{"formula": "wurtzite AlN with Li on 8.33% of the cation sites and Hf on 16.7% of the cation sites", "case": "stress-free, one quasi-random Al36Hf8Li4N48 cell, uniform polarization reversal through the layered hexagonal structure", "xc": "LDA", "remark": "the same calculation in r2SCAN+rVV10 missed its lab check; real films switch at far lower fields", "forward intrinsic coercive field (maximum-slope estimate from the switching path) [MV/cm]": 10.5, "intrinsic switching field from the maximum slope of the energy path, backward [MV/cm]": 11.8}
{"formula": "Si", "case": "nearest-neighbor Pt_Si–S_Si pair, charge +1, spin 1/2, about C1 symmetry, nucleus: S with 3 Si at 2.33 Å and 1 Pt at 2.45 Å, part of the defect, 2.45 Å from the atom with the most spin", "xc": "DD-PBE0 on HSE06 geometries", "remark": "rough, as it's sensitive to the k-mesh; the isotropic part lacks core polarization", "isotropic component of the sulfur-33 hyperfine interaction [MHz]": -2.42, "anisotropic ³³S hyperfine parameter b (A∥ = a + 2b) [MHz]": -0.59}
{"formula": "amorphous Ru80P20 with one Ru atom replaced by Li", "case": "averaged over sites", "xc": "RPBE on r2SCAN geometries", "remark": "not checked against measurements; a learned potential made the glass; only 2 sites gave a value; sites were chosen for an easy hop of the host's atom", "binding energy with an adjacent ruthenium vacancy, positive when binding is favorable [eV]": 0.13, "vacancy exchange barrier with a neighboring Ru vacancy [eV]": 0.42}
{"formula": "gaseous SeCl(NEt2)", "case": "name: chloro(diethylamido)selenium", "xc": "ωB97M-V//ωB97X-D3(BJ)", "remark": "the ion is at best metastable", "E(cation, optimized) − E(cation, neutral geometry) [eV]": -0.63}
{"formula": "bilayer of α-In2Se3-type Al2Se3 (fourfold side down) sliding from AbBcA BaAcB to AbBcA CbBaC stacking", "case": "stacking sequence read from the bottom up, capital letters denote anions", "xc": "r2SCAN+rVV10", "a (constrained to the monolayer lattice constant a_ML) [Å]": 3.748}
{"formula": "Zn_2 cluster on the clean GaAs(110) surface", "case": "unreacted with the surface", "xc": "HSE06+D3(BJ)//r2SCAN+rVV10", "remark": "the same calculation in r2SCAN+rVV10 missed its lab check", "E(heaped or upright) − E(flat-lying) [eV]": 0.36}
{"formula": "wurtzite BeO", "sg": "P63mc", "case": "interstitial Ta", "xc": "DD-RSH-CAM", "remark": "a lower state may be missing; spin-orbit coupling matters here, and is left out; less sure for a partly filled d or f shell; an unsure finite-size correction; the host's gap may be too wide; the guest may have taken a host atom's site; this method missed its lab check", "(5+/4+) thermodynamic transition level above the valence band edge [eV]": 3.70, "(5+/4+) thermodynamic transition level below the conduction band edge [eV]": 7.96}
{"formula": "Ta4N5", "sg": "I4/m", "case": "H diffusing interstitially, without tunneling correction, fastest direction, weak anisotropy", "xc": "PBEsol + harmonic transition-state theory on rescaled r2SCAN geometries and vibrations", "remark": "not checked against measurements", "log10 diffusivity (m²/s, T = 100 °C)": -31.2, "log10 diffusivity (m²/s, T = 400 °C)": -19.8, "log10 diffusivity (m²/s, T = 800 °C)": -14.5, "diffusion activation energy Q (from the slope of the Arrhenius plot at 400 °C) [eV]": 1.91, "common logarithm of the diffusion frequency factor D₀ in m²/s at 400 °C": -5.5}
{"formula": "WSe2", "case": "recoiling Se atom, 2H structure, 3-fold W coordination, 150 atoms per simulation cell, 0 K, r2SCAN+rVV10 lattice, initial velocity ≈3° from [10-10] and 65° from one of the atom's outgoing bond vectors, along a line missing the W 3.9 Å ahead by 1.5 Å", "xc": "r2SCAN molecular dynamics", "remark": "not checked against measurements; from the kinematics of one head-on collision with a free atom", "lowest H ion impact energy that can deliver the threshold recoil for any residual damage [eV]": 986, "lowest He ion impact energy that can deliver the threshold recoil for any residual damage [eV]": 267, "lowest B ion impact energy that can deliver the threshold recoil for any residual damage [eV]": 116, "lowest F ion impact energy that can deliver the threshold recoil for any residual damage [eV]": 78.5, "lowest Ar ion impact energy that can deliver the threshold recoil for any residual damage [eV]": 55.0, "lowest As ion impact energy that can deliver the threshold recoil for any residual damage [eV]": 49.1}
{"formula": "Rh", "sg": "Fm-3m", "case": "under [221] uniaxial tensile stress", "xc": "r2SCAN", "transverse strain perpendicular to the loading direction and to [1-10] at 1% tensile strain [%]": -0.3, "transverse strain perpendicular to the loading direction and to [1-10] at 2.5% tensile strain [%]": -0.8, "transverse strain perpendicular to the loading direction and to [1-10] at 5% tensile strain [%]": -1.6, "transverse strain perpendicular to the loading direction and to [1-10] at 7.5% tensile strain [%]": -2.5}
{"formula": "Al2O3/Si(001) interface", "case": "Al atom (bonded to 4 O at 1.71 to 1.86 Å; 4.5 Å from the defect's centre; 3.2 Å into the amorphous Al2O3 from the interface) at a Si dangling bond (backed by two Si and one O) (charge 0; spin moment 1 μB; 0.6 Å into the Si from the interface) in a stack", "xc": "PBEsol ΔSCF on HSE06 geometries", "remark": "atoms' shifts narrowly missed their lab check; one small model of the interface; the mean of any spin-split line; the frozen core made Al's shifts 12% off in test molecules", "ΔBE (Al 2p, same atom, with defect minus without) [eV]": -0.05}
{"formula": "pristine Ge(100) in the p(2×2) asymmetric-dimer structure", "case": "band of the Ge-O stretch of O bonded to Ge and Mo (one mode per cell) at the reacting site before the step MoO2Cl* → MoO2* + Cl* (earlier: MoO2Cl2 dissociates at its bond to Cl), A_cell = 1.3 nm²", "xc": "rev-vdW-DF2", "average length of the bonds undergoing the stretching vibration [Å]": 1.927}
{"formula": "aqueous reaction GeF3-OSi(OH)3 + F⁻ (Ge–O cleavage, Ge silicate cluster model)", "case": "3 additional explicit water molecules, 1 M etchant, associative pathway, not the lowest path found", "xc": "PBE0-D3(BJ)/SMD//B3LYP-D4", "remark": "this method missed its lab check; rough, as a constrained structure stands in for a saddle", "effective activation Gibbs energy at 25 °C (maximum rise above the lowest preceding minimum, reactants included) [kJ/mol]": 35.1}
{"formula": "Zn_6 on Ru(0001) with 1 ML of H in fcc hollows", "case": "lowest-energy flat-lying configuration", "xc": "r2SCAN+rVV10", "minimum Zn-Zn interatomic distance in the cluster [Å]": 2.54, "min. distance to a surface hydrogen atom [Å]": 2.03, "net Bader charge of the cluster [e]": 1.74, "total Hirshfeld spin moment of the cluster [μ_B]": 0.0, "E_adh (vs. isolated cluster at its as-adsorbed geometry, positive if bound) [eV]": 6.01}
{"formula": "amorphous In-Zn oxide (In:Zn = 1:2)", "case": "O atom (neighbours Zn at 1.91 Å (which has 4 O), Zn at 1.93 Å (4 O), In at 2.15 Å (5 O); 3.14 Å from the defect) at an O vacancy (charge +2; the missing O was bonded to 1 In and 3 Zn; nearest metals Zn at 2.5 Å, In at 2.8 Å, Zn at 2.9 Å, Zn at 3.0 Å and Zn at 3.1 Å)", "xc": "r2SCAN with a full core hole", "remark": "such values missed their lab check; a learned potential made the glass", "ΔE_onset (O K-edge XAS, relative to the same atom without the defect) [eV]": -0.15, "defect-induced shift of the same atom's O K-edge absorption centroid [eV]": 0.14}
{"formula": "amorphous In-Ga-Zn oxide (In:Ga:Zn = 3:2:1)", "case": "H atom (neighbours Zn at 1.74 Å (which has 4 O), In at 1.94 Å (4 O); nearest O at 2.72 and 2.81 Å) at an O vacancy holding one H (charge 0; as H on metal; the missing O was bonded to 2 In, 1 Ga and 1 Zn; nearest metals Zn at 1.9 Å, Ga at 2.0 Å, In at 2.5 Å, In at 3.0 Å and In at 3.6 Å)", "xc": "r2SCAN", "remark": "not checked against measurements; a learned potential made the glass; it may ionize in a larger cell; this form is never the stable one in HSE06", "A_iso(¹H) [MHz]": 94, "principal ¹H hyperfine coupling constant of least magnitude [MHz]": 89.0, "¹H A-tensor principal value (middle by absolute value) [MHz]": 90.0, "¹H HFCC (largest-magnitude principal component) [MHz]": 102}
{"formula": "amorphous In-Zn mixed oxide with a molar In-to-Zn ratio of 5:1", "case": "Zn atom (bonded to 4 O; 3.56 Å from the defect) at an O vacancy holding one H (charge +1; as H on metal; the missing O was bonded to 4 In; nearest metals In at 2.0 Å, In at 2.4 Å, In at 2.4 Å, In at 2.9 Å and In at 3.4 Å)", "xc": "HSE06 on r2SCAN geometries", "remark": "such values missed their lab check; a learned potential made the glass", "⁶⁷Zn NMR quadrupolar coupling parameter C_Q [MHz]": 12.0}
{"formula": "MgO", "case": "Pt_Mg, charge -1, spin 1/2, about D4h symmetry, nucleus: Mg with 6 O at 1.89 to 2.14 Å, 4.34 Å from the atom with the most spin, mean of 2 alike", "xc": "DD-PBE0 on HSE06 geometries", "remark": "the isotropic part lacks core polarization", "isotropic hyperfine constant a(²⁵Mg) [MHz]": 0.98, "anisotropic ²⁵Mg hyperfine coupling constant b (A∥ = a + 2b) [MHz]": 0.01}
{"formula": "amorphous Ga-Zn mixed oxide with a molar Ga-to-Zn ratio of 5:1", "case": "O atom (bonded to 3 Ga and 1 Zn at 1.94 to 2.04 Å), quenched sample no. 8, free of defects", "xc": "r2SCAN", "remark": "such values missed their lab check; a learned potential made the glass", "¹⁷O quadrupole coupling constant (C_Q) [MHz]": 1.63, "electric-field-gradient (EFG) asymmetry η": 0.44}
{"formula": "CF2 adsorbed on bare anatase TiO2(001)", "case": "coverage 0.78 per nm², intact", "xc": "r2SCAN+rVV10", "remark": "the real surface's reconstruction is left out; the surface is metastable, as it has a lower form; at best metastable, as a reacted form is lower in r2SCAN+rVV10; a bond of the surface opens", "adsorption-induced deformation energy of the surface [eV]": 1.23, "deformation energy of the adsorbate [eV]": 0.26, "interaction energy between the distorted adsorbate and distorted surface [eV]": -4.43, "E_ads,nl (nonlocal dispersion part of the adsorption energy) [eV]": -0.16, "change in zero-point energy upon adsorption [eV]": 0.10, "top harmonic vibrational wavenumber of the adsorbate [cm-1]": 1085}
{"formula": "HfO2", "sg": "Pca21", "case": "nearest-neighbor La_Hf–La_Hf pair, charge -1, spin 1/2, about C1 symmetry, nucleus: O with 2 Hf at 1.99 to 2.13 Å, 1 O at 2.25 Å and 1 La at 2.58 Å, 2.25 Å from the atom with the most spin", "xc": "r2SCAN on HSE06 geometries", "remark": "this charge is never the stable one; the defect's images may have set the spin's place; the electron may be partly the host's own", "e²qQ/h for ¹⁷O [MHz]": -6.66, "Voronoi spin population of the atom [electrons]": 0.406}
{"formula": "rutile SnO2(110) fluorinated to a coverage of 9.3 F atoms/nm²", "case": "ligand transfer F* + Sn(acac)2 → acac* + SnF(acac), which hands acac to a top Sn atom (originally bonded to 5 O and 1 F), A = 1.29 nm² per surface cell", "xc": "r2SCAN+rVV10", "remark": "not checked against measurements; a structure isn't fully relaxed; its electronic state is in doubt; sensitive to the slab's thickness", "adsorption energy before reaction (negative if bound) [eV]": -3.79}
{"formula": "Os2Al3", "sg": "I4/mmm", "case": "free-standing 2.12 nm thick (001) film, 15 atomic planes, both surfaces ending in Al 1.26 Å above the adjacent Os plane as cut, current in the [010] direction at 300 K, from atomic-sphere projections", "xc": "r2SCAN", "proportion of the total ballistic conductance G_bal in atomic plane 7 from the top (a plane of osmium) [%]": 17.4, "proportion of the total ballistic conductance G_bal in atomic plane 8 from the top (a plane of aluminum) [%]": 0.7}
{"formula": "zinc blende GaN co-doped with 4.17% Zn and 4.17% Ge on the cation sites", "case": "zero stress, one Ga44Zn2Ge2N48 special quasirandom structure (SQS)", "xc": "LDA", "remark": "not checked against measurements", "a-axis length [Å]": 4.458}
{"formula": "α-quartz SiO2", "sg": "P3221", "case": "B on Si's site next to interstitial Li, charge +1, spin 1/2, about C1 symmetry, nucleus: O with 2 Si at 1.60 to 1.63 Å, 2.51 Å from the atom with the most spin", "xc": "r2SCAN on HSE06 geometries", "e²qQ/h for ¹⁷O [MHz]": -4.74, "Voronoi spin population of the atom [electrons]": 0.090}
{"formula": "individual O atom on an uncovered NiAl(110) substrate", "xc": "r2SCAN+rVV10", "remark": "this method missed its lab check on barriers", "E_a for hopping along the fast-diffusion direction [eV]": 0.977}
{"formula": "amorphous In-Ga mixed oxide with a molar In-to-Ga ratio of 2:1", "case": "O atom (neighbours Ga at 1.98 Å (which has 5 O), In at 2.08 Å (5 O), In at 2.16 Å (6 O)), quenched structure 4, no defects, broadening of 1 eV, energy axis shifted so the ZnO peak matches experiment", "xc": "r2SCAN with half a core hole", "remark": "such values missed their lab check; a learned potential made the glass", "onset energy of the oxygen K-edge NEXAFS spectrum at the 0.25 Mb level [eV]": 531.64, "normalized first moment of the O K-edge XAS spectrum over 528–548 eV [eV]": 538.61, "1st peak energy in O K-XANES (of 2 peaks) [eV]": 534.2, "O K-edge absorption peak energy (2nd of 2 peaks) [eV]": 539.3}
{"formula": "shorted FeCAP made of (001)-oriented Pca21 Hf0.5Zr0.5O2 and Mo(110) electrodes", "case": "8 cation planes thick, ordered alloy, bcc Mo strained to fit the film, abrupt single-domain model, polarization counted from cubic fluorite, with V in place of all the outermost cations and 1/2 O added for each outermost cation at its top interface", "xc": "PBEsol with a finer k-mesh on r2SCAN+rVV10 geometries", "remark": "not checked against measurements", "E_up − E_down per unit area [J m⁻²]": -0.73}
{"formula": "α-Al2O3", "sg": "R-3c", "case": "Mo on Al's site, net spin 1 μB at charge +2 and 2 μB at charge +1", "xc": "DD-r2SCAN", "remark": "such values missed their lab check", "emission bandwidth at 0 K for electron capture by a center of charge +2 [eV]": 0.79, "emission FWHM at 0 K for hole capture in charge state +1 [eV]": 0.73}
{"formula": "gaseous Sb(OEt)2", "case": "name: diethoxoantimony", "xc": "binary-encounter-Bethe (BEB) theory on G0W0 levels//ωB97X-D3(BJ)", "remark": "not checked against measurements", "k_iz (Maxwellian, T_e = 2 eV) [m³/s]": 7e-16, "k_iz (Maxwellian, T_e = 3 eV) [m³/s]": 4.7e-15, "k_iz (Maxwellian, T_e = 5 eV) [m³/s]": 2.8e-14, "k_iz (Maxwellian, T_e = 10 eV) [m³/s]": 1.4e-13}
{"formula": "Ti2N", "sg": "P42/mnm", "case": "cleavage on the (100) plane, anti-rutile-type structure, cut between atomic planes 0.46 Å apart, with Ti outermost on both sides", "xc": "r2SCAN", "remark": "r2SCAN probably overstates the clean faces' magnetism", "max. atomic magnetic moment (rigid opening displacement δ = 1.05 Å) [μ_B]": 0.33, "max. atomic magnetic moment (rigid opening displacement δ = 1.4 Å) [μ_B]": 0.48, "max. atomic magnetic moment (rigid opening displacement δ = 1.9 Å) [μ_B]": 0.61, "max. atomic magnetic moment (rigid opening displacement δ = 2.6 Å) [μ_B]": 0.67, "max. atomic magnetic moment (rigid opening displacement δ = 3.6 Å) [μ_B]": 0.77, "largest magnetic moment on any atom after complete rigid separation [μ_B]": 0.87}
{"formula": "bare InAs(110)", "case": "reaction Zn(C2H5)2(g) → ZnC2H5* + C2H5* (dissociative adsorption; ZnC2H5 goes to the As atom and C2H5 to the In atom) at two bonded surface atoms (bare In and bare As), lateral cell area of 1.57 nm²", "xc": "ωB97M-V//r2SCAN+rVV10", "remark": "not checked against measurements", "adsorption energy before reaction (negative if bound) [eV]": -1.02, "reaction energy relative to the separated reactants [eV]": -1.29}